Janus SnSSe, free-standing 2D crystal, 5-layer-thick film
functional: LDA
remark: doubtful
EA: 6.37 eV

GeSb2Se4 (R3m), neutral Se vacancy (site 1 of 4), 28-atom cell, from the pure elements
functional: rVV10
defect formation enthalpy ΔHf: 1.99 eV